r2SCAN meta-GGA predicts that LiAuO in C2/c, No. 15 (at a pressure of 2.5 GPa) has an a-axis length of 6.756 Å, a lattice parameter b of 7.408 Å, a unit-cell parameter c of 6.336 Å, a crystallographic density D_x of 9.406 g/cc, a nearest-neighbor distance averaged over all atoms of 1.940 Å and an average nearest-neighbor distance at the 2-coordinate Au site of 2.061 Å.